DFT results

crystal; symmetry; theory; ΔHf [eV per atom]
GeSn; F-43m; PET-OMat-S (machine-learned potential); 0.03